DFT results

HSE06 hybrid DFT predicts that wurtzite-type AlN with neodymium substituted on 16.7% of the cation sites (stress-free, Al40Nd8N48 SQS supercell, one configuration) (remark: not checked against measurements) has a lattice constant a of 3.241 Å and a lattice constant c of 5.146 Å.

r2SCAN+rVV10 gives wurtzite AlN co-doped with Mg (16.7% of cation sites) and Sn (16.7% of cation sites) (stress-free, Al32Mg8Sn8N48 SQS supercell, one configuration) (remark: not checked against measurements) a lattice constant a of 3.208 Å and a lattice constant c of 5.134 Å.

r2SCAN+rVV10 gives polar orthorhombic (Pca21) ZrO2 with Gd on 6.25% of the cation sites and compensating vacancies on 1.56% of the O sites ((001) film, ε_xx = ε_yy = +3%, single SQS cell (Zr30Gd2O63)) (remark: not checked against measurements) a lattice constant a of 5.435 Å, a lattice constant b of 5.240 Å and a lattice constant c of 5.037 Å.

HSE06 hybrid DFT gives Pca2_1 HfO2:(Al,Gd) with 3.12% Al and 3.12% Gd on the cation sublattice and 1.56% charge-compensating V_O on the O sublattice (stress-free, Hf30AlGdO63 SQS supercell, one configuration) (remark: not checked against measurements) a lattice constant a of 5.260 Å, a lattice constant b of 5.045 Å and a lattice constant c of 5.082 Å.

GGA-PBEsol predicts that AlN in the zinc blende structure with zinc occupying 6.25% of the cation sites and compensating vacancies at 2.08% of the nitrogen sites (stress-free, Al45Zn3N47 SQS supercell, one configuration) (remark: not checked against measurements) has a lattice constant a of 4.396 Å.

r2SCAN+rVV10 predicts that perovskite-type BaZrO3 ((110) film at +2% biaxial strain, space group Ibam, pseudocubic axes a ≤ b) (remark: not checked against measurements) has a lattice constant a of 4.208 Å, a lattice constant b of 4.208 Å, a lattice constant c of 4.278 Å, a volume per formula unit of 75.71 Å³, a mean bond angle at the anions that join octahedra of 176.3 degrees and a largest deviation of a cell angle from 90° of 1.9 degrees.

GGA-PBEsol predicts that wurtzite AlN co-doped with B (8.33% of cation sites) and Lu (8.33% of cation sites) (stress-free, Al40B4Lu4N48 SQS supercell, one configuration) (remark: not checked against measurements) has a lattice constant a of 3.126 Å and a lattice constant c of 4.952 Å.

r2SCAN meta-GGA predicts that wurtzite-type Al0.75Sc0.25N with boron substituted on 12.5% of the cation sites (stress-free, Al30Sc12B6N48 SQS supercell, one configuration) (remark: not checked against measurements) has a lattice constant a of 3.202 Å and a lattice constant c of 4.873 Å.